Calculated properties

| Crystal | Symmetry | Case | Theory | Remark | Result | experimental value |
|---|---|---|---|---|---|---|
| VO2 (vanadium dioxide) | P42/mnm | on the lattice of SnO2 | PW91 | - | D(E) averaged from about 0.2 eV below to about 0.2 eV above EF 1.089 states/eV per atom; DOS spin polarization near EF 100 %; highest spin moment of any atom 1.107 μB | - |
| Mn5FeSi2 | Amm2 | - | DFT (r2SCAN) | - | D(E) averaged from about 0.2 eV below to about 0.2 eV above EF 0.659 states/eV per atom; DOS spin polarization near EF -34.78 %; highest spin moment of any atom 3.135 μB | - |
| Pd3AlPb2Cl2 | Imm2 | - | DFT-LDA | doubtful: the k-mesh, or the interpolation on it, may be too coarse | D(E) averaged from about 0.2 eV below to about 0.2 eV above EF 0.339 states/eV per atom | - |
| L12 Fe3Pd | Pm-3m | - | DFT (PBEsol) | - | D(E) averaged from about 0.2 eV below to about 0.2 eV above EF 1.096 states/eV per atom; average electron speed at the Fermi level 3.195 10⁵ m/s; DOS spin polarization near EF -67.46 %; highest spin moment of any atom 2.661 μB | - |
| osbornite (titanium nitride) | - | - | DFT (PBEsol) | - | D(E) averaged from about 0.2 eV below to about 0.2 eV above EF 0.404 states/eV per atom; average electron speed at the Fermi level 7.320 10⁵ m/s; Voigt–Reuss–Hill shear modulus 201.0 GPa; E_VRH 493.1 GPa; C11 641.8 GPa; C12 130.5 GPa | shear modulus 176.2 GPa, Young's modulus 340 GPa, C11 625 GPa (cubic), C12 165 GPa (cubic) |
| Ti2SSe2Te | Cm | - | vdW-DF-C09 | - | D(E) averaged from about 0.2 eV below to about 0.2 eV above EF 0.298 states/eV per atom | - |
| IrAg | Cmmm | - | DFT-LDA | - | D(E) averaged from about 0.2 eV below to about 0.2 eV above EF 1.031 states/eV per atom; average electron speed at the Fermi level 4.042 10⁵ m/s | - |
| MnZnSeTe | P3m1 | - | DFT-LDA | not the ground state | D(E) averaged from about 0.2 eV below to about 0.2 eV above EF 0.519 states/eV per atom; average electron speed at the Fermi level 3.463 10⁵ m/s; DOS spin polarization near EF -9.22 %; highest spin moment of any atom 4.012 μB | - |
| Fe2P-type Pt2Ge | - | +0.75% uniaxial strain along [1-100] | optB86b-vdW | - | D(E) averaged from about 0.2 eV below to about 0.2 eV above EF 0.224 states/eV per atom | - |
| MoFeB8 | C2/m | - | TPSS | - | D(E) averaged from about 0.2 eV below to about 0.2 eV above EF 0.094 states/eV per atom | - |
| PdTl2Si2 | P-3m1 | - | DFT (PBE) | - | D(E) averaged from about 0.2 eV below to about 0.2 eV above EF 0.341 states/eV per atom | - |
| WSe3 (tungsten triselenide) | P4/nmm | - | DFT (r2SCAN) | doubtful | D(E) averaged from about 0.2 eV below to about 0.2 eV above EF 0.287 states/eV per atom | - |
| ordered Zr0.5Ti0.5Si2 | F222 | -1.2% uniaxial strain along [100] | DFT (PBE) | - | D(E) averaged from about 0.2 eV below to about 0.2 eV above EF 0.358 states/eV per atom; E_strain 2.014 meV atom⁻¹; uniaxial stress (+ tensile, − compressive) -3.349 GPa | - |
| NbPtS4 | P2/m | at 1 GPa | PBE+D3(BJ) | - | D(E) averaged from about 0.2 eV below to about 0.2 eV above EF 0.623 states/eV per atom | - |
| In3GaBi4 | Cm | - | r2SCAN+rVV10 | doubtful | D(E) averaged from about 0.2 eV below to about 0.2 eV above EF 0.073 states/eV per atom | - |
| Ni6SiS2 | I4mm | - | r2SCAN+rVV10 | - | D(E) averaged from about 0.2 eV below to about 0.2 eV above EF 0.554 states/eV per atom | - |
| ordered InAs0.5Sb0.5 | C222 | -1.5% uniaxial strain along [100], other dimensions held | DFT (PBEsol) | - | D(E) averaged from about 0.2 eV below to about 0.2 eV above EF 0.395 states/eV per atom; E_strain 1.616 meV atom⁻¹; uniaxial stress (+ tensile, − compressive) -1.398 GPa | - |
| LiRhAl2 | Fm-3m | +2% biaxial strain in the (001) plane, other dimensions held | DFT (PBE) | - | D(E) averaged from about 0.2 eV below to about 0.2 eV above EF 0.377 states/eV per atom; average electron speed at the Fermi level 8.022 10⁵ m/s | - |
| TaSiC2 | R3m | -1.6% uniaxial strain along [1-100] | rVV10 | - | D(E) averaged from about 0.2 eV below to about 0.2 eV above EF 0.394 states/eV per atom; average electron speed at the Fermi level 3.599 10⁵ m/s | - |
| ordered W0.5Mo0.5N | P3m1 | -1.5% biaxial strain in the (10-10) plane | DFT (r2SCAN) | doubtful: the average over energy may be far from the value at the Fermi level itself, and can even change the other way | D(E) averaged from about 0.2 eV below to about 0.2 eV above EF 0.640 states/eV per atom | - |
| TaTiRu2 | P4/mmm | - | LAK | - | D(E) averaged from about 0.2 eV below to about 0.2 eV above EF 0.601 states/eV per atom; average electron speed at the Fermi level 3.438 10⁵ m/s | - |
| HfRuMoN3 | I4mm | - | revPBE | - | D(E) averaged from about 0.2 eV below to about 0.2 eV above EF 0.726 states/eV per atom | - |
| ordered Hf0.25Ti0.75 | Imm2 | - | vdW-DF2 | - | D(E) averaged from about 0.2 eV below to about 0.2 eV above EF 1.151 states/eV per atom; average electron speed at the Fermi level 2.501 10⁵ m/s | - |
| GeSiCSn | P3m1 | -3% biaxial strain in the (0001) plane, other dimensions held | DFT (PBEsol) | - | D(E) averaged from about 0.2 eV below to about 0.2 eV above EF 0.094 states/eV per atom; E_strain 28.24 meV atom⁻¹; ⟨σ∥⟩ (tension positive) -8.616 GPa | - |
| Ga2Al2N3Sb | Pm | -2.25% biaxial strain in the (001) plane | DFT (r2SCAN) | - | D(E) averaged from about 0.2 eV below to about 0.2 eV above EF 0.080 states/eV per atom | - |
| hcp La | P63/mmc | -2.4% uniaxial strain along [11-20] | BLYP | - | D(E) averaged from about 0.2 eV below to about 0.2 eV above EF 2.235 states/eV per atom; average electron speed at the Fermi level 2.988 10⁵ m/s; E_strain 2.165 meV atom⁻¹; uniaxial stress (+ tensile, − compressive) -0.800 GPa | - |
| NiInSn | F-43m | - | WC | - | D(E) averaged from about 0.2 eV below to about 0.2 eV above EF 0.371 states/eV per atom; average electron speed at the Fermi level 9.272 10⁵ m/s | - |
| AsAl3N4 | P-43m | - | PW91 | - | D(E) averaged from about 0.2 eV below to about 0.2 eV above EF 0.232 states/eV per atom | - |
| AuScNI | R3m | on the lattice of AuGaNI | rev-vdW-DF2 | - | D(E) averaged from about 0.2 eV below to about 0.2 eV above EF 1.042 states/eV per atom; average electron speed at the Fermi level 2.661 10⁵ m/s | - |
| Pd2Ni2PtSi3 | Pm | - | WC | - | D(E) averaged from about 0.2 eV below to about 0.2 eV above EF 0.460 states/eV per atom | - |
| CsGaRe2O6 | P4/mmm | - | DFT (PBEsol) | - | D(E) averaged from about 0.2 eV below to about 0.2 eV above EF 0.582 states/eV per atom; DOS spin polarization near EF -15.24 % | - |
| ZrVW | Imma | -1.5% biaxial strain in the (001) plane | DFT (r2SCAN) | - | D(E) averaged from about 0.2 eV below to about 0.2 eV above EF 1.119 states/eV per atom | - |